Simulation summary

Task: estimate the the study of a defect (r²SCAN, against HSE06's band edges) result for an Ag-on-Y substitution in Bi1 O6 Y3 (R-3, no. 148).
Answer: defect's formation energy in mid-gap, under the growth that favours it -1.15 eV

Q: What does the study of a defect (r²SCAN, against HSE06's band edges) give for a Ti-on-Ta substitution in LiNbO3-type LiTaO3?
A: The defect's formation energy in mid-gap, under the growth that favours it is 0.32 eV.

Task: estimate the the study of a defect (r²SCAN, against HSE06's band edges) result for an interstitial As atom in Hf1 N2 Zn1 (P3m1, no. 156).
Answer: defect's formation energy in mid-gap, under the growth that favours it 5.52 eV and interstitial's formation energy in mid-gap, from its element 4.97 eV

Q: What does the study of a defect (r²SCAN, against HSE06's band edges, with one trapped carrier's self-interaction removed) give for a N-on-O substitution in Bi2 O10 Se3 (C2/c, no. 15)?
A: The defect's formation energy in mid-gap, under the growth that favours it is 4.08 eV.

Task: estimate the the study of a defect (r²SCAN, against HSE06's band edges) result for an interstitial Li atom in In1 S1 (I4/mmm, no. 139).
Answer: defect's formation energy in mid-gap, under the growth that favours it 1.12 eV and interstitial's formation energy in mid-gap, from its element -0.98 eV

Task: estimate the the study of a defect (r²SCAN, against HSE06's band edges) result for a Cr-on-Hf substitution in C2 Hf1 N4 (Pbcn, no. 60).
Answer: defect's formation energy in mid-gap, under the growth that favours it 1.37 eV

Task: estimate the the study of a defect (r²SCAN, against HSE06's band edges) result for an interstitial H atom in As1 Cs2 Li1 O4 (Cmc2_1, no. 36).
Answer: defect's formation energy in mid-gap, under the growth that favours it 1.25 eV

Task: estimate the the study of a defect (r²SCAN+rVV10, against HSE06's band edges) result for an interstitial Zn atom in I1 Pb2 Sb1 (R-3m, no. 166).
Answer: defect's formation energy in mid-gap, under the growth that favours it 1.66 eV and interstitial's formation energy in mid-gap, from its element 1.66 eV

Q: What does the study of a defect (r²SCAN, against HSE06's band edges) give for a Na-on-Be substitution in As1 Be1 P1 Si1 (Cc, no. 9)?
A: The defect's formation energy in mid-gap, under the growth that favours it is 2.49 eV.

Q: What does the study of a defect (r²SCAN, against HSE06's band edges) give for an interstitial N atom in In1 La3 O6 (Cmc2_1, no. 36)?
A: The defect's formation energy in mid-gap, under the growth that favours it is 4.57 eV and the interstitial's formation energy in mid-gap, from its element is 3.54 eV.

Task: estimate the the study of a defect (r²SCAN+rVV10, against HSE06's band edges) result for a Sn-on-Te substitution in Ga7 Te10 (R32, no. 155).
Answer: defect's formation energy in mid-gap, under the growth that favours it 0.94 eV

Task: estimate the the study of a defect (r²SCAN, against HSE06's band edges) result for a Li-on-Cd substitution in Cd1 Ga1 N1 O1 (Pca2_1, no. 29).
Answer: defect's formation energy in mid-gap, under the growth that favours it 2.48 eV

Q: What does the study of a defect (r²SCAN+rVV10, against HSE06's band edges, with one trapped carrier's self-interaction removed) give for an interstitial O atom in Ag2 Cd1 S2 Se2 Sn1 (C2, no. 5)?
A: The defect's formation energy in mid-gap, under the growth that favours it is 1.87 eV and the interstitial's formation energy in mid-gap, from its element is -0.44 eV.

Task: estimate the the study of a defect (r²SCAN+rVV10, against HSE06's band edges) result for a S-on-Cl substitution in Mg(ClO4)2·2H2O (C2/m, no. 12).
Answer: defect's formation energy in mid-gap, under the growth that favours it -0.57 eV

Task: estimate the the study of a defect (r²SCAN, against HSE06's band edges) result for a Ca-on-Lu substitution in Lu3 S6 Sc1 (R3, no. 146).
Answer: defect's formation energy in mid-gap, under the growth that favours it 0.21 eV

Q: What does the study of a defect (r²SCAN, against HSE06's band edges) give for a Ti-on-Ga substitution in ZB GaAs?
A: The defect's formation energy in mid-gap, under the growth that favours it is 1.73 eV.

Q: What does the study of a defect (r²SCAN+rVV10, against HSE06's band edges) give for Sn on P's site in Al2BiP (I-42d)?
A: The defect's formation energy in mid-gap, under the growth that favours it is 1.11 eV.

Q: What does the study of a defect (r²SCAN, against HSE06's band edges) give for an interstitial Fe atom in Bi1 La1 O3 (R3c, no. 161)?
A: The defect's formation energy in mid-gap, under the growth that favours it is 2.92 eV and the interstitial's formation energy in mid-gap, from its element is 1.66 eV.

Q: What does the study of a defect (r²SCAN+rVV10, against HSE06's band edges) give for a Mg-on-As substitution in As2 Se1 Te2 (R-3m, no. 166)?
A: The defect's formation energy in mid-gap, under the growth that favours it is 0.41 eV.

Q: What does the study of a defect (r²SCAN, against HSE06's band edges) give for an Y-on-Ti substitution in O8 Ti3 Zn2 (P6_3mc, no. 186)?
A: The defect's formation energy in mid-gap, under the growth that favours it is 1.69 eV.

Task: estimate the the study of a defect (r²SCAN+rVV10, against HSE06's band edges, with one trapped carrier's self-interaction removed) result for a Cu-on-Sn substitution in K2 Se2 Sn1 (P2_1/c, no. 14).
Answer: defect's formation energy in mid-gap, under the growth that favours it 0.69 eV and defect's formation energy in mid-gap on its cheapest site, under the growth that favours it 0.69 eV

Task: estimate the the study of a defect (r²SCAN+rVV10, against HSE06's band edges) result for a Ni-on-As substitution in hatchite (TlAgPbAs2S5).
Answer: defect's formation energy in mid-gap, under the growth that favours it 1.30 eV

Q: What does the study of a defect (r²SCAN, against HSE06's band edges, with one trapped carrier's self-interaction removed) give for an interstitial Cu atom in O4 Ti1 Zn2 (Imma, no. 74)?
A: The defect's formation energy in mid-gap, under the growth that favours it is 1.64 eV and the interstitial's formation energy in mid-gap, from its element is 1.64 eV.

Q: What does the study of a defect (r²SCAN, against HSE06's band edges) give for interstitial Li in AgCu2AsS4 (I-42m)?
A: The defect's formation energy in mid-gap, under the growth that favours it is 1.16 eV and the interstitial's formation energy in mid-gap, from its element is -1.21 eV.